DFT results

the aqueous cleavage of the Si-Ge bond of Si(GeH3)(OH)2-GeH3 (a cluster model of SiGe) by HF2⁻ (3 further explicit waters, etchant at 1 mol/L, associative path) was studied in ωB97M-V/SMD//B3LYP-D4 (remark: this method missed its lab check; the change with temperature is unreliable; ωB97M-V's barriers for Ge and SiGe are far above those from measured etch rates), where its Δ‡G at 80 °C (greatest increase from the reactants or any preceding local minimum) equals 62.3 kJ/mol and its log10 k (Eyring, per bond, k in s⁻¹, 80 °C, 1 M etchant) equals 3.7.